First-principles data

When EuBiW$_{2}$O$_{9}$ (space group Pnma) is calculated with DFT-r2SCAN, the ΔH$_{f}$ is -2.4 eV/atom. We ran r²SCAN+U on Fe$_{6}$OF$_{11}$ (space group Amm2) and found that its elastic constant C$_{44}$ is 15.7 GPa, its elastic constant C$_{55}$ is 22.3 GPa and its elastic constant C$_{66}$ is 40.7 GPa. When Ba$_{10}$N$_{5}$ICl$_{4}$ (space group R$\bar{3}$m) is calculated with r²SCAN+rVV10 shifted to the HSE06 gap, the theoretical E$_{onset}$ − E$_{g}$ is 0.44 eV, the E$_{onset}$ (direct absorption, α = 10/μm) is 2.97 eV, the direct absorption coefficient at 589 nm is 0.22 per μm and the theoretical maximum power conversion efficiency of a 0.5 μm thick solar cell from direct absorption is 13.9 %. We ran DFT-HSE06 on EuSbO$_{2}$Br (space group Cmcm) and found that its theoretical minimum direct band gap is 2.34 eV. We ran r²SCAN+rVV10 on Cu$_{2}$TcI$_{6}$ (space group R$\bar{3}$) and found that its volume is 32 Å^3/atom. We ran r²SCAN+rVV10 on C$_{6}$H$_{9}$Br$_{2}$IN$_{2}$ (space group P$\bar{1}$) and found that its bulk modulus is 12 GPa. When Pd$_{2}$ScF$_{8}$ (space group C2/m) is calculated with DFT-r2SCAN, the bulk modulus is 49 GPa. When CsVOCl$_{4}$ (space group C2) is calculated with r²SCAN+rVV10, the first-neighbor distance r(V–O) is 1.57 angstrom, the first-neighbor distance r(V–Cl) is 2.25 angstrom and the first-neighbor distance r(Cs–Cl) is 3.49 angstrom. We ran DFT-r2SCAN on La$_{2}$Ni$_{3}$RhAs$_{4}$ (space group P$\bar{4}$m2) and found that its first-neighbor distance r(Ni–As) is 2.39 angstrom, its first-neighbor distance r(Rh–As) is 2.51 angstrom and its first-neighbor distance r(La–As) is 3.19 angstrom. We ran DFT-r2SCAN on NaLaP4O12 (space group P21/c) and found that its elastic constant C$_{44}$ is 22.5 GPa, its elastic constant C$_{55}$ is 27.1 GPa, its elastic constant C$_{66}$ is 37.5 GPa, its elastic constant C$_{15}$ is 1.8 GPa, its elastic constant C$_{25}$ is 0.3 GPa and its elastic constant C$_{35}$ is 2.8 GPa. When Na$_{2}$NiVF$_{7}$ (space group Imma) is calculated with r²SCAN+U, the elastic constant C$_{44}$ is 41.5 GPa, the elastic constant C$_{55}$ is 29.7 GPa and the elastic constant C$_{66}$ is 37.4 GPa. We ran r²SCAN+rVV10 on TlSn$_{2}$Cl$_{6}$ (space group C2/m) and found that its principal component of the electric field gradient at the thallium site is 6.32 ×10²¹ V/m², its η$_{Q}$(Tl) is 0.38, its principal component of the electric field gradient at the tin site is -7.47 ×10²¹ V/m² and its η$_{Q}$(Sn) is 0.43. We ran DFT-r2SCAN on cubic perovskite barium ruthenate (space group Pm$\bar{3}$m) (remark: metallic, and in good metals electrons carry most of the heat) and found that its B/G is 1.76, its longitudinal wave velocity is 6.48 km s⁻¹, its transverse elastic wave velocity v$_{t}$ is 3.69 km s⁻¹, its mean acoustic wave velocity is 4.10 km s⁻¹, its T$_{D}$ is 520 K and its κ$_{L}$,min is 1.4 W/mK. When La$_{6}$Sn$_{3}$O$_{2}$ (space group I4/mmm) is calculated with DFT-r2SCAN (remark: metallic, and in good metals electrons carry most of the heat), the electronic thermal conductivity LσT at 300 K (Wiedemann–Franz) is 8.6 W/mK, the B/G is 1.96, the longitudinal wave velocity is 4.06 km s⁻¹, the transverse elastic wave velocity v$_{t}$ is 2.24 km s⁻¹, the mean acoustic wave velocity is 2.50 km s⁻¹, the T$_{D}$ is 241 K and the κ$_{L}$,min is 0.50 W/mK. We ran DFT-r2SCAN on SrAuGa$_{4}$ (space group Cmcm) and found that its DOS at E$_{F}$ with SOC is 0.24 per eV per atom. When Ba6Ti5OS15 (space group C2221) is calculated with DFT-r2SCAN, the average QTAIM charge of Ba is 1.54 e, the average QTAIM charge of Ti is 1.89 e, the average QTAIM charge of O is -1.16 e and the average QTAIM charge of S is -1.17 e.